First-principles data

| formula | symmetry | case | functional | remark | result |
|---|---|---|---|---|---|
| KCaCu2Sb2 | P-3m1 | pair: Ca K | PET-MAD, in a cluster expansion on structures that the potential relaxed and DFT didn't | for two elements that lie mostly apart | order–disorder transition temperature from an MLIP-based cluster expansion 2100 K; temperature for complete loss of chemical long-range order from an MLIP cluster expansion (CE) 2210 K |
| Zr8Re | #148 | - | PET-MAD, in a cluster expansion on structures that the potential relaxed and DFT didn't | - | order–disorder transition temperature from an MLIP-based cluster expansion 770 K; temperature for complete loss of chemical long-range order from an MLIP cluster expansion (CE) 820 K; antisite concentration at 1000 K from a cluster expansion fitted to a machine-learned potential 88.8 %; energy of ordering from the cluster expansion of a machine-learned force field 50 meV/atom |